Calculated properties

| Compound | Symmetry | Case | Functional | Remark | Result |
|---|---|---|---|---|---|
| tetragonal MnNi₆In | P4/mmm | on the lattice of MnPd6In | WC | - | density of states N(E) averaged over approximately EF ± 0.2 eV 1.151 states/eV per atom; spin polarization around the Fermi energy -41.77 %; highest spin moment of any atom 3.455 Bohr magnetons |
| FeSn2TaO8 | Immm | - | PBEsol | not the ground state | elastic-constant Debye temperature TD 516.5 K |
| monoclinic HfZrTiSe₆ | Cm | +1% uniaxial strain along [100] | r2SCAN+D3(BJ) | - | E(ε) − E(0) 0.801 meV per atom; applied uniaxial stress (σ > 0 for tension) 1.148 GPa |
| Cd2SnO3 | P-3m1 | - | r²SCAN | - | enthalpy of formation -1.1 eV/atom |